According to rev-vdW-DF2, HCN adsorbed on Ni/Si-terminated NiSi(111) has a d(C_ads–Si_surf), shortest of 1.88 Å, a d(C_ads–Ni_surf), shortest of 2.08 Å, a d(N_ads–Si_surf), shortest of 1.77 Å, a C-H bond length of the adsorbed species of 1.10 Å and a C-N bond length of the adsorbed species of 1.43 Å.

At the rev-vdW-DF2 level, CH2CN adspecies on the Si termination of CoSi2(111) shows a d(C_ads–Si_surf), shortest of 2.02 Å, a d(C_ads–Co_surf), shortest of 1.94 Å, a d(N_ads–Si_surf), shortest of 1.78 Å, a d(N_ads–Co_surf), shortest of 2.15 Å, a C-H bond length of the adsorbed species of 1.10 Å and a C–C bond length in the adsorbate of 1.43 Å.

According to rev-vdW-DF2, CH3C(CH2)CH3 on Si-terminated h-MoSi2(10-11) has a d(C_ads–Si_surf), shortest of 1.91 Å and a longest C-C bond length in the adsorbate of 1.55 Å.

According to rev-vdW-DF2, cyclo[C(CHCH2)CCCHCH]/NiSi2(111) adsorption system (Si-terminated surface) has a d(C_ads–Si_surf), shortest of 1.88 Å, a d(C_ads–Ni_surf), shortest of 2.24 Å and a longest C-C bond length in the adsorbate of 1.48 Å.

According to rev-vdW-DF2, adsorbed CH on Si-terminated C54-TiSi2(111) has a d(C_ads–Si_surf), shortest of 1.88 Å, a d(C_ads–Ti_surf), shortest of 2.22 Å and a C-H bond length of the adsorbed species of 1.10 Å.